DFT results

Compound & Symmetry & System & Method & Remark & Nearest F–B separation [angstrom] & Distance from F to the nearest ideal B lattice site (vacant) [angstrom] \\
\hline
hexagonal TaB$_2$ & P6/mmm & bound F–vacancy pair, with the vacancy on the B site,, fluorine with 1 B in its first coordination shell & DFT-r2SCAN & the real crystal is probably full of vacancies, unlike this ideal one & 1.48 & 0.94 \\